Calculated properties

At the TASK on r²SCAN+rVV10 geometries level, a shorted capacitor of wurtzite Al0.86B0.14N (0001) between Mo(111) electrodes (8 cation planes thick, ordered alloy with zigzag chains of the rarer cation, bcc Mo strained to fit the film, abrupt single-domain model) (remark: the same calculation in r2SCAN+rVV10 missed its lab check; includes any change in the interface's bonding) shows a change in the electron barrier on polarization switching (pointing away from the electrode minus toward it) of 0.90 eV.
According to LAK on r²SCAN geometries, a hydroxyl's H at interstitial H (charge -1; with two electrons trapped on metals) in amorphous In-Zn-O with In:Zn = 1:5 (remark: such values missed their lab check, which had only other elements; a learned potential made the glass; most sites may ionize in a larger cell; some sites include a lasting rearrangement of the glass; most sites are probably less stable than at charge +1) has a size of the quadrupole coupling C_Q of ²H (mean over the 11 sites where its O is bonded to 3 Zn) of 0.227 MHz.
At the r²SCAN molecular dynamics level, the recoil ejection of SO3 from the surface of monolayer of MoS2, then modified (S replaced by 2 O: 5.7 per nm²) (kick along the outward normal to the group SO3 as a whole with ligands that it shared with its neighbours, which has 1 S-O and 1 O-Mo bonds to the surface and whose S lies 0.71 Å below the highest atom, 1.40 nm² cell at 0 K, one trajectory after a recoil of 2.007 eV) (remark: may be off, as the trajectory didn't conserve energy well) shows a magnetic moment within the SO3's atomic spheres (at 29.04 fs) of 0.00 μB, a magnetic moment within the SO3's atomic spheres (at 74.04 fs) of 0.00 μB, a magnetic moment within the SO3's atomic spheres (at 122.04 fs) of 0.00 μB, a magnetic moment within the SO3's atomic spheres (at 179.04 fs) of 0.00 μB and a magnetic moment within the SO3's atomic spheres (at 236.04 fs) of 0.00 μB.
At the RPBE on r²SCAN geometries level, Pt dissolved in IrSi (iridium silicide) (Pnma) (chemical potentials bounded by the elemental phases or spontaneous vacancy formation, competing compounds not considered) (remark: not checked against measurements) shows an equilibrium activation energy of diffusion as an interstitial, from its most stable site (Ir-rich) of 3.50 eV and an equilibrium activation energy of diffusion as an interstitial, from its most stable site (Si-rich) of 4.83 eV.
According to DFT-LDA, the tetragonal (P42/nmc) phase of ZrO2 doped with Sc on 12.5% of cation sites, with 3.12% of the O sites vacant for charge compensation (coherent with the (001) plane of the polar phase at -2% biaxial strain, in its own most stable orientation, one SQS supercell (Zr28Sc4O62)) (remark: not checked against measurements) has a mean optical permittivity of 5.50.
According to ωB97X-D3(BJ), the product adduct Zr(N(CH3)2)3Cl···HN(CH3)2 of the gas-phase protolysis of Zr(N(CH3)2)4 by HCl (in the singlet electronic state) has a Zr-N distance (bond that the reaction breaks) of 2.52 Å, a Zr-N Mayer bond order (bond that the reaction breaks) of 0.26, a H-Cl distance (bond that the reaction breaks) of 3.03 Å, a H-Cl Mayer bond order (bond that the reaction breaks) of 0.00, a Zr-Cl distance (bond that the reaction forms) of 2.45 Å and a Zr-Cl Mayer bond order (bond that the reaction forms) of 0.93.
According to r²SCAN-D4//ωB97X-D3(BJ), the gas-phase dissociative ionization e⁻ + TiCp(NMe2) → TiCp + NMe2⁺ (rearranged) + 2 e⁻ (remark: not checked against measurements; a ground state's spin is unsure) has a thermochemical threshold energy at 0 K of 9.59 eV.
According to HSE06 hybrid DFT, an N vacancy near the interface of SiO2 on the polar faces of Al0.25Ga0.75N (3.9 Å into the Al0.25Ga0.75N from interface 1, the metal face, (0001), of Al0.25Ga0.75N against SiO2, at a site bonded to 2 Al + 2 Ga) (remark: one site in one model; includes a wider rearrangement of the stack; not converged with the cell's size; an unsure charge correction; this method missed its lab check) has an effective correlation energy U (charge +2) of -0.10 eV.